DFT results

## Sc3SiTe2 [Immm]
Eliashberg theory (on r²SCAN's linear response, with PBEsol's spin-orbit correction) results
Sommerfeld coefficient γ in r2SCAN, with any correction for spin-orbit coupling: 7.56 mJ/(mol K²)
superconducting temperature by anisotropic Eliashberg theory in r2SCAN, with any correction for spin-orbit coupling: 0.0 K
electron-phonon coupling λ in r2SCAN, with any correction for spin-orbit coupling: 0.23
superconducting temperature by isotropic Eliashberg theory in r2SCAN, with any correction for spin-orbit coupling: 0.0 K
product of λ and the phonons' mean square energy: 111 meV²
logarithmic mean energy of the phonons that couple in r2SCAN, with any correction for spin-orbit coupling: 17.8 meV

## Ti2AlB2 [Cmmm]
r²SCAN with the coupling to phonons results
Sommerfeld coefficient γ in r2SCAN, with any correction for spin-orbit coupling: 4.62 mJ/(mol K²)